* a-InGaZnO₄ at a low density of 4.75 g/cm³, O atom (of a hydroxyl; neighbours Ga at 1.96 Å (which has 4 O), In at 2.23 Å (5 O), Zn at 2.25 Å (4 O); H at 0.969 Å; 0.97 Å from the defect) at interstitial H (charge -1; as a hydroxyl; nearest metals Ga at 2.4 Å, Zn at 2.6 Å, In at 2.6 Å, Ga at 3.0 Å and Ga at 3.1 Å): r2SCAN (remark: such values missed their lab check; a learned potential made the glass; metals trap two of the electrons, and in HSE06 such forms are almost never as stable as charge +1; includes a lasting rearrangement of the glass) quadrupole coupling C_Q of ¹⁷O -7.07 MHz, field-gradient asymmetry η 0.58